Calculations on MgZn3O4(010) surface (space group P2_1/m, No. 11) (7.5 Å film) with rigid-ion Morse (force field) yield a specific surface energy of 1.96 J m-2.

Calculations on a Li(Cu) center in Ca4Cu (space group Pm-3m, No. 221) (1 in 8) with optB88-vdW yield a near-Fermi-level density of states (DOS, window half-width ≈ 0.4 eV) of 1.024 states/eV per atom.

With r²SCAN+D3(BJ), we obtain for a V(Ga)^0 center (site 6 of 8) in Ga8TeSe6S (space group P3m1, No. 156) (48-atom cell) a mean radial shift ⟨Δr⟩ of the defect's first neighbours (negative if inward) of -0.640 Å and a max. displacement of host atoms of 2.293 Å.

Calculations on Rb2IrO2F4(110) surface (space group C2/m, No. 12) (20.7 Å film) with DFT (LDA) (remark: doubtful: it includes the strain energy of another functional's geometry) yield a specific surface energy of 0.37 J m-2.

Calculations on a V(Ga)^0 center (next to 1 Fe, 9 Ga and 1 Mn) in MnFeGa12 (space group Amm2, No. 38) (28-atom cell) with DFT-HSE06 (remark: doubtful: a label or description may not fit the structure that was computed) yield a near-Fermi-level density of states (DOS, window half-width ≈ 0.4 eV) of 0.229 states/eV per atom.

With SOGGA11, we obtain for Sc2PdAu (space group P4/mmm, No. 123) a near-Fermi-level density of states (DOS, window half-width ≈ 0.4 eV) of 0.711 states/eV per atom.

With PET-OMat-S (machine-learned potential), we obtain for La5GdPtMg2 (space group Amm2, No. 38) a heat of formation of -0.28 eV atom⁻¹.

Calculations on Ni5CuAl4(101) surface (space group P4/mmm, No. 123) (11.3 Å film) with DFT-r2SCAN yield a ⟨d_NN⟩ of 2.418 Å, a slab thickness between the outermost nuclei of 10.50 Å and a shortest interatomic distance of 2.318 Å.